DFT results

Q: What does r2SCAN+rVV10 give for the etch step (*Si)GeI3 + I(g) → *Si• + GeI4(g) (I• breaking the last Ge-Si back bond, from the Ge side) on H-terminated Si(111) with one H per top-layer Si atom (cell area 1.15 nm²) (remark: without the halogen atom's spin-orbit coupling)?
A: The ZPE correction to the reaction energy (separated reactants → separated products) is 0.00 eV.